formula & system & theory & remark & harmonic wavenumber [cm-1] \\
\hline
hydroxylated (101) face of α-cristobalite SiO2 with 4.9 OH nm⁻² present as single silanols & gain peak (mostly the scissor of NH2 bonded to Hf) in the infrared difference spectrum (after less before, reacting groups only, field normal to the surface, 20 cm-1 line width) of the step O-HfBr3* + NH3 → O-HfBr2(NH2)* + HBr (earlier: HfBr4 binds at O-H and loses Br as HBr), simulation cell of 1.6 nm² & r2SCAN+rVV10 & such values missed their lab check in r2SCAN+rVV10; the product may have lower forms & 1534 \\